Simulation summary

1. Ru self-diffusion along the (21-31) twin boundary in hcp Ru: DFT-r2SCAN (remark: this method missed its lab check) migration barrier of the Ru vacancy (along [-12-1-3]) 1.05 eV, migration barrier of the Ru vacancy (in the plane, perpendicular to [-12-1-3]) 1.05 eV, migration barrier of the Ru self-interstitial (along [-12-1-3]) 0.59 eV, migration barrier of the Ru self-interstitial (in the plane, perpendicular to [-12-1-3]) 0.59 eV